orthorhombic Ag2 Au1 Sb2 (Aea2, No. 41) / PET-OMAD-S (machine-learned potential) (remark: without LO-TO splitting) / top optical phonon 174 cm⁻¹
LiGaO2 (Pna21) / PBEsol / energy relative to the R-3m structure 18.62 meV/atom
cubic Al2 Cu1 Se4 (Fd-3m, No. 227) / SevenNet-l3i5 (machine-learned potential) / lowest optical phonon at the zone centre (negative if imaginary) 76.85 cm⁻¹
cubic strontium monosulfide (Fm-3m, No. 225), on the lattice of SrSe / rSCAN (remark: without LO-TO splitting) / top optical phonon 141 cm⁻¹ [observed: unstrained SrS (NaCl type, Fm-3m): zone-centre TO phonon = 194 cm⁻¹]
In4GaSb5 (Cm), +2.4% biaxial strain in the (001) plane / PBE / volume 36.1 Å³ per atom
trigonal Br6 Co1 Mn1 Tl2 (P-3m1, No. 164) / PBE / density of states within about 0.2 eV of the Fermi level 0.713 states/eV per atom / spin polarisation near the Fermi level -61.80 % / largest spin moment on one atom 4.323 μB
cubic C1 O4 Si1 (F-43m, No. 216) / SevenNet-l3i5 (machine-learned potential) / longitudinal speed of sound in a polycrystal 11.76 km/s / transverse speed of sound in a polycrystal 5.800 km/s / elastic Debye temperature 814.3 K
S2 Ta1 Te2 Ti1, 2D sheet / LDA / work function 4.90 eV
cubic hafnium(IV) selenide (Fm-3m, No. 225) / PBE / volume 23.5 Å³ per atom
W3CoSi8 (Immm) / PBEsol / density of states within about 0.4 eV of the Fermi level 0.286 states/eV per atom
monoclinic Hf1 Si2 V1 (P2_1/m, No. 11) / PBEsol / mean distance from the V site to its 7 nearest neighbours 2.584 Å
Zn3In2Si3N8 (Pm), -1.5% uniaxial strain along [100] / LDA / calculated band gap 0.80 eV
cubic Er3 Ni3 Sb4 (I-43d, No. 220) / PBE / energy of formation -0.79 eV per atom
Th2AsN2 (I4/mmm), at 2 GPa / CHGNet 0.3.0 (machine-learned potential) / volume 19.7 Å³ per atom
monoclinic Pt1 S4 Zr1 (P2/m, No. 10), +3% uniaxial strain along [001], other dimensions held / PBE0@PBE / calculated band gap 1.89 eV
tetragonal O6 Ru1 Sr2 Zr1 (I4/m, No. 87) / LAK / density of states within about 0.2 eV of the Fermi level 0.286 states/eV per atom / spin polarisation near the Fermi level -100 % / largest spin moment on one atom 1.445 μB
RuCoPtIr (P4mm) / PBEsol / energy of formation 0.03 eV per atom
RuNiAl2 (Cmmm), +1% uniaxial strain along [100] / PBEsol / longest distance from Ni to its first shell of neighbours 3.015 Å / mean transverse strain -0.271 %
FePtNi2 (P2/m) / PBE / energy of formation -0.10 eV per atom
trigonal Mo2 S7 Te1 V2 (P3m1, No. 156) / PBE+D3(BJ) / net moment 0.13 μB per atom
Pt3Se2Te4 (C2/m), C2/m order with 44% unlike pairs / optB88-vdW (remark: doubtful: it includes the strain energy of another functional's geometry) / energy relative to the Cm order -6.169 meV/atom
Mg5Zn2Se7 (Immm) / PBEsol / volume 19.7 Å³ per atom
monoclinic Nb1 O8 Ru1 V2 (Cm, No. 8) / PBEsol / energy of formation -2.16 eV per atom
Hg6SSe2Te3 (P3m1) / rev-vdW-DF2 / volume 33.1 Å³ per atom
rhombohedral C2 Ge1 Si2 (R3m, No. 160) / rVV10 / volume 13.7 Å³ per atom
orthorhombic Hf2 Nb1 Si8 Ti5 (Pmm2, No. 25), +2.4% biaxial strain in the (010) plane / PBEsol / density of states within about 0.4 eV of the Fermi level 0.572 states/eV per atom / energy relative to the unstrained cell 8.287 meV/atom / mean in-plane stress, positive in tension 3.631 GPa
Bi4 Ge1 Sn1 Te8, 2D sheet / PBEsol / lattice constant a 4.325 Å / lattice constant b 7.513 Å / mean distance to the nearest neighbour 3.021 Å / height between the outermost atoms 11.07 Å / shortest distance from Te to its first shell of neighbours 2.990 Å / longest distance from Te to its first shell of neighbours 3.274 Å
tetragonal sodium lanthanum titanate (I-42m, No. 121), -2.25% uniaxial strain along [001] / PBEsol / lattice constant a 5.443 Å / lattice constant c 7.621 Å / density 5.202 g/cm³ / mean distance to the nearest neighbour 2.039 Å / shortest distance from Ti to its first shell of neighbours 1.905 Å / longest distance from Ti to its first shell of neighbours 1.956 Å
Lu2CH2 (I-4m2), on the lattice of Y2CH2 / r2SCAN / hole mass (harmonic mean over directions) 0.552 m_e
cubic Ag3 Ta1 (Pm-3m, No. 221), -3% uniaxial strain along [111] / LDA / density of states within about 0.2 eV of the Fermi level 1.894 states/eV per atom
cubic Ga12 Th1 (Fm-3m, No. 225) / PBEsol / Poisson's ratio (Hill average) 0.343
orthorhombic Cd3 Hg1 S2 Se2 (Pmm2, No. 25) / PBE / lattice constant a 4.304 Å / lattice constant b 8.604 Å / lattice constant c 6.079 Å / density 5.605 g/cm³ / mean distance to the nearest neighbour 2.611 Å